DFT results

crystal  space group  method  result
C12H16Cl2MnN2O3  P-1  r2SCAN+rVV10  electron effective mass m$_{e}$* at 8° from a 7.0 m₀; effective mass of electrons (9° from the normal to the a–c plane) 9.0 m₀; effective mass of electrons at an angle of 10° to the normal of the ab plane 46 m₀
trigonal CsPbMn$_{2}$Cl$_{8}$  P-3, no. 147  r2SCAN+U+rVV10  magnetic moment on the lead atom -0.12 Bohr magnetons; magnetic moment on the manganese atom 4.18 Bohr magnetons